Simulation summary

the gas-phase reaction Sc(CH<sub>3</sub>O)<sub>2</sub>Br + CH<sub>3</sub>OH → Sc(CH<sub>3</sub>O)<sub>3</sub> + HBr was studied in ωB97M-V//ωB97X-D3(BJ) (remark: this method missed its lab check on transition metals' reaction enthalpies), where its Δ<sub>r</sub>H(298 K) equals 48.5 kJ mol⁻¹, its reaction free energy ΔG at 100 °C and 1 bar equals 50.9 kJ mol⁻¹, its reaction free energy ΔG at 200 °C and 1 bar equals 52.0 kJ mol⁻¹, its reaction free energy ΔG at 300 °C and 1 bar equals 53.1 kJ mol⁻¹ and its reaction free energy ΔG at 400 °C and 1 bar equals 54.2 kJ mol⁻¹.
the gas-phase protolysis Pt(CH3)CpF2 + HF → PtCpF3 + CH4 was studied in CCSD(T)//ωB97X-D3(BJ) (remark: the same calculation in ωB97M-V missed its lab check on transition metals' reaction enthalpies), where its Δ<sub>r</sub>H(298 K) equals 73.0 kJ mol⁻¹.
Within ωB97M-V//ωB97X-D3(BJ), the gas-phase protolysis Nb((CH3)3CN)(N(CH3)2)3 + CH3OH → Nb((CH3)3CN)(N(CH3)2)2(CH3O) + HN(CH3)2 (remark: this method missed its lab check on transition metals' reaction enthalpies) is found to have a Δ<sub>r</sub>H(298 K) of -57.4 kJ mol⁻¹, a reaction free energy ΔG at 100 °C and 1 bar of -64.7 kJ mol⁻¹, a reaction free energy ΔG at 200 °C and 1 bar of -66.0 kJ mol⁻¹, a reaction free energy ΔG at 300 °C and 1 bar of -67.2 kJ mol⁻¹ and a reaction free energy ΔG at 400 °C and 1 bar of -68.3 kJ mol⁻¹.
the gas-phase formation of SiBr<sub>3</sub>CH<sub>3</sub> and Ga(CH<sub>3</sub>)<sub>2</sub>Br from SiBr<sub>4</sub> and Ga(CH<sub>3</sub>)<sub>3</sub> via ligand exchange was studied in PW6B95-D3(BJ)//ωB97X-D3(BJ) (remark: not checked against measurements), where its Δ<sub>r</sub>H(298 K) equals -98.3 kJ mol⁻¹.
the gas-phase protolysis ZrClI3 + HI → ZrI4 + HCl was studied in PW6B95-D3(BJ)//ωB97X-D3(BJ) (remark: the same calculation in ωB97M-V missed its lab check on transition metals' reaction enthalpies), where its Δ<sub>r</sub>H(298 K) equals 8.9 kJ mol⁻¹.
Within PBE0-D3(BJ)//ωB97X-D3(BJ), the gas-phase protolysis Nb(OH)3Cl2 + H2O → Nb(OH)4Cl + HCl (remark: the same calculation in ωB97M-V missed its lab check on transition metals' reaction enthalpies) is found to have a Δ<sub>r</sub>H(298 K) of 16.0 kJ mol⁻¹.
Within PBE0-D3(BJ)//ωB97X-D3(BJ), the gas-phase ligand exchange CuCl + Si(CH3)3(N(CH3)2) → Cu(N(CH3)2) + SiCl(CH3)3 (remark: not checked against measurements) is found to have a Δ<sub>r</sub>H(298 K) of 87.1 kJ mol⁻¹.
Within PW6B95-D3(BJ)//ωB97X-D3(BJ), the gas-phase reaction IrF<sub>6</sub> + PH<sub>3</sub> → Ir(PH<sub>2</sub>)F<sub>5</sub> + HF (remark: the same calculation in ωB97M-V missed its lab check on transition metals' reaction enthalpies; spin-contaminated; a ground state's spin is unsure; a species has a lower, rearranged form; strong spin-orbit coupling is left out) is found to have a Δ<sub>r</sub>H(298 K) of -82.9 kJ mol⁻¹.
Within PW6B95-D3(BJ)//ωB97X-D3(BJ), the gas-phase ligand exchange Rh(C2H4)2(acac) + SiH2Cl2 → Rh(C2H4)2Cl + SiH2ClOC(CH3)(CHC(CH3)(O)) (acac: acetylacetonate) (remark: not checked against measurements) is found to have a Δ<sub>r</sub>H(298 K) of 63.0 kJ mol⁻¹.
the gas-phase reaction SiH(CH<sub>3</sub>)<sub>3</sub> + HBr → SiHBr(CH<sub>3</sub>)<sub>2</sub> + CH<sub>4</sub> was studied in r2SCAN-D4//ωB97X-D3(BJ), where its Δ<sub>r</sub>H(298 K) equals -106.8 kJ mol⁻¹.
Within r2SCAN-D4//ωB97X-D3(BJ), the gas-phase protolysis Pt(CH3)2CpI + HI → Pt(CH3)CpI2 + CH4 (remark: the same calculation in ωB97M-V missed its lab check on transition metals' reaction enthalpies) is found to have a Δ<sub>r</sub>H(298 K) of -97.6 kJ mol⁻¹.
Within PBE0-D3(BJ)//ωB97X-D3(BJ), the homogeneous gas reaction HfF<sub>4</sub> + SiHCl → Hf(SiHClF)F<sub>3</sub> (bond insertion) (remark: the same calculation in ωB97M-V missed its lab check on transition metals' reaction enthalpies; an atom bridges the metal and another atom in the product) is found to have a Δ<sub>r</sub>H(298 K) of -109.1 kJ mol⁻¹.
the reaction of gaseous Pt(CH<sub>3</sub>)<sub>2</sub>(cod) with AlI<sub>3</sub> to give Pt(CH<sub>3</sub>)(cod)I and Al(CH<sub>3</sub>)I<sub>2</sub> (cod: 1,5-cyclooctadiene) was studied in PBE0-D3(BJ)//ωB97X-D3(BJ) (remark: not checked against measurements), where its Δ<sub>r</sub>H(298 K) equals -24.1 kJ mol⁻¹.
the gas-phase reaction RhF4 → RhF3 + F was studied in CCSD(T)//PBE0-D3(BJ) (remark: not checked against measurements; a large T1 diagnostic; the program warned about an electronic state), where its Δ<sub>r</sub>H(298 K) equals 257.3 kJ mol⁻¹.
Within PW6B95-D3(BJ)//ωB97X-D3(BJ), the gas-phase oxygen transfer Rh(Me-amd)(CO)2 + N2O → RhO(Me-amd)(CO)2 + N2 (Me-amd: N,N'-dimethylacetamidinate) (remark: the same calculation in ωB97M-V missed its lab check on transition metals' reaction enthalpies; a species has a lower, rearranged form) is found to have a Δ<sub>r</sub>H(298 K) of 66.1 kJ mol⁻¹.
Within r2SCAN-D4//ωB97X-D3(BJ), the gas-phase formation of CoClI and AlClI<sub>2</sub> from CoCl<sub>2</sub> and AlI<sub>3</sub> via ligand exchange (remark: not checked against measurements) is found to have a Δ<sub>r</sub>H(298 K) of -28.2 kJ mol⁻¹.
Within PBE0-D3(BJ)//ωB97X-D3(BJ), the gas-phase reaction of Al(CH<sub>3</sub>CH(CH<sub>3</sub>)O)(CH<sub>3</sub>)<sub>2</sub> with CH<sub>3</sub>CH<sub>2</sub>OH to form Al(CH<sub>3</sub>CH(CH<sub>3</sub>)O)(CH<sub>3</sub>CH<sub>2</sub>O)(CH<sub>3</sub>) and CH<sub>4</sub> is found to have a Δ<sub>r</sub>H(298 K) of -134.7 kJ mol⁻¹.
Within PW6B95-D3(BJ)//ωB97X-D3(BJ), the gas-phase formation of PtH<sub>2</sub>(CO)<sub>2</sub> and SiH<sub>3</sub>Cl from PtHCl(CO)<sub>2</sub> and SiH<sub>4</sub> via ligand exchange (remark: not checked against measurements) is found to have a Δ<sub>r</sub>H(298 K) of -40.4 kJ mol⁻¹.
the gas-phase reaction Hf(N(CH3)2)3Cp + cyclo[CH2SiH2CH2SiH2] → Hf(CH2SiH2CH2SiH2(cyclo[CHCHCHCHCH]))(N(CH3)2)3 (second reactant: a molecular model of a carbosilane ring of two Si; surface modeled: a low-k organosilicate) was studied in r2SCAN-D4//ωB97X-D3(BJ) (remark: not checked against measurements), where its Δ<sub>r</sub>H(298 K) equals 41.1 kJ mol⁻¹.
the gas-phase ligand exchange TiHBr3 + AlH3 → TiH2Br2 + AlH2Br was studied in CCSD(T)//ωB97X-D3(BJ) (remark: not checked against measurements), where its Δ<sub>r</sub>H(298 K) equals 44.4 kJ mol⁻¹.
the protolytic ligand substitution of Al(CH<sub>3</sub>)<sub>2</sub>Cl(g) with (CH<sub>3</sub>)<sub>3</sub>CNH<sub>2</sub>(g) that produces Al((CH<sub>3</sub>)<sub>3</sub>CNH)(CH<sub>3</sub>)Cl(g) and releases CH<sub>4</sub>(g) was studied in r2SCAN-D4//ωB97X-D3(BJ), where its Δ<sub>r</sub>H(298 K) equals -96.4 kJ mol⁻¹.
the gas-phase reaction (CH3C5H4)Rh(C6H8) + HCOOH → Rh(HCOO)(C6H8) + CH3C5H5 (MeCpH: 1-methylcyclopentadiene, chd: 1,3-cyclohexadiene) was studied in r2SCAN-D4//ωB97X-D3(BJ) (remark: the same calculation in ωB97M-V missed its lab check on transition metals' reaction enthalpies), where its Δ<sub>r</sub>H(298 K) equals 88.8 kJ mol⁻¹.
Within PW6B95-D3(BJ)//ωB97X-D3(BJ), the gas-phase ligand exchange ZrH3Cl + SiH4 → ZrH4 + SiH3Cl (remark: not checked against measurements) is found to have a Δ<sub>r</sub>H(298 K) of 139.4 kJ mol⁻¹.
the gas-phase reaction of Ir(hfac)(CO)<sub>2</sub> with N<sub>2</sub>H<sub>4</sub> giving Ir(NH<sub>2</sub>NH)(CO)<sub>2</sub> and hexafluoroacetylacetone (enol form) (Hhfac: hexafluoroacetylacetone (enol), hfac: hexafluoroacetylacetonate) was studied in PBE0-D3(BJ)//ωB97X-D3(BJ) (remark: the same calculation in ωB97M-V missed its lab check on transition metals' reaction enthalpies), where its Δ<sub>r</sub>H(298 K) equals 71.5 kJ mol⁻¹.